DFT results

| Crystal | Space group | System | Theory | Result |
|---|---|---|---|---|
| UIrSn | P-62m | neutral uranium vacancy (VU), calculated in a cell of 27 atoms | DFT (r2SCAN) | density of states within about 0.4 eV of the Fermi level 0.826 states/eV per atom; spin polarisation near the Fermi level 51.01 %; net spin moment of the cell 15.85 μB; largest spin moment on one atom 2.093 μB |
| V2MoAu | P4/mmm | neutral vanadium vacancy (Vac_V), calculated in a cell of 32 atoms | DFT-PBEsol | density of states within about 0.4 eV of the Fermi level 1.063 states/eV per atom |
| HfRhCuZn | F-43m | - | DFT (r2SCAN) | density of states within about 0.4 eV of the Fermi level 0.582 states/eV per atom |
| Ti7Al6 | R-3m | neutral titanium vacancy (VTi) (16-fold site), calculated in a cell of 52 atoms | DFT (LDA) | density of states within about 0.4 eV of the Fermi level 0.868 states/eV per atom |
| SrY3Zn4 | P4/mmm | neutral strontium vacancy (VSr), calculated in a cell of 32 atoms | HSE12s | density of states within about 0.4 eV of the Fermi level 0.647 states/eV per atom |
| Fe3Co4NiB4 | Amm2 | - | DFT-PBEsol | density of states within about 0.4 eV of the Fermi level 0.933 states/eV per atom; spin polarisation near the Fermi level -32.40 %; largest spin moment on one atom 1.888 μB |
| Mg7In2Ga2 | C2/m | - | rMS-RPBEl | density of states within about 0.4 eV of the Fermi level 0.348 states/eV per atom |
| Ta2InSe2S2 | Cm | neutral selenium-on-indium antisite defect (SeIn), calculated in a cell of 35 atoms | DFT-PBEsol | density of states within about 0.4 eV of the Fermi level 0.439 states/eV per atom |
| Cr6AlP | Pm-3 | neutral P vacancy, 32-atom cell | DFT-PBEsol | density of states within about 0.4 eV of the Fermi level 0.681 states/eV per atom |
| ZrAuGa | Pnma | lead on the gallium site (PbGa), 1 of 8 replaced | DFT-PBEsol | density of states within about 0.4 eV of the Fermi level 0.436 states/eV per atom |
| MgAg2AsS4 | I-4 | neutral Mg vacancy, 32-atom cell | DFT (r2SCAN) | density of states within about 0.4 eV of the Fermi level 0.281 states/eV per atom |
| enargite-type Cu3SbS4 | - | mercury on the copper site (HgCu) (site 1 of 2), 1 of 12 replaced | DFT (r2SCAN) | density of states within about 0.4 eV of the Fermi level 0.333 states/eV per atom |
| Zr4C2SbAs | P-6m2 | - | DFT (r2SCAN) | density of states within about 0.4 eV of the Fermi level 0.441 states/eV per atom |
| HfMoSn3Se10 | Cm | - | r2SCAN+rVV10+SOC | density of states within about 0.4 eV of the Fermi level 0.299 states/eV per atom |
| Ta2CN | P-3m1 | fluorine on the nitrogen site (FN), 1 of 8 replaced | MGGAC | density of states within about 0.4 eV of the Fermi level 0.404 states/eV per atom |
| Ta4NbMo3 | Pmmm | - | r2SCAN+SOC | density of states within about 0.4 eV of the Fermi level 0.906 states/eV per atom |